First-principles data

At the DFT (PBEsol) level, a neutral gallium vacancy defect in rhombohedral Sc4RuInGa2 [R-3m] (32-atom simulation cell) shows a density of states within about 0.4 eV of the Fermi level of 0.522 states/eV per atom.